Crystal, Space group, Method, Remark, Electron effective mass [mₑ]
cubic KLi3O2, Pn-3m, PBEsol, -, 0.50
monoclinic BaTiTa2O8, C2/m, PBEsol, -, 1.51
trigonal SrBaPCl, P3m1, mTASK, -, 0.93
Au2CdSiSe2Te2, C2, PBEsol+D3, -, 0.20
BiAsTe3, Cm, HSE06+D3(BJ), -, 0.14
orthorhombic Na3TlI4, Cmmm, r2SCAN, -, 0.50
trigonal NaLiBe2Bi2, P-3m1, TASK, doubtful, 0.17
hexagonal RbCuTe, P63/mmc, PBEsol, -, 0.10